First-principles data

Calculations on Cd2OS in Cmc21 with r2SCAN shifted to the HSE06 gap yield a refractive index n along [100] at λ = 589 nm of 2.46, a refractive index n along [010] at λ = 589 nm of 2.66 and a c-axis refractive index at 589 nm of 2.50.
With r2SCAN shifted to the HSE06 gap, we obtain for Eu(ClO4)3 in P63/m a n(E ⊥ c) at 589 nm of 2.24 and a c-axis refractive index at 589 nm of 3.10.